r²SCAN gives Sc2Ti2O5Se2 (I4/mmm) a calculated V(dE_g/dV) of 0.95 eV and a calculated logarithmic volume derivative of the minimum direct bandgap of 0.95 eV.
r²SCAN predicts that triclinic AgSO₄·H₂O (P-1) has a calculated V(dE_g/dV) of 0.39 eV, a calculated logarithmic volume derivative of the minimum direct bandgap of 0.84 eV and a slope of ln(magnetic moment) vs. ln(volume) of -0.03.
r²SCAN predicts that monoclinic Sc₇Cl₁₀ (heptascandium decachloride) (C2/m) has a calculated V(dE_g/dV) of 0.00 eV, a calculated logarithmic volume derivative of the minimum direct bandgap of -0.04 eV and a slope of ln(magnetic moment) vs. ln(volume) of 0.35.
r²SCAN gives LiC2HO4·H2O (P1) a calculated V(dE_g/dV) of 0.96 eV and a calculated logarithmic volume derivative of the minimum direct bandgap of 1.32 eV.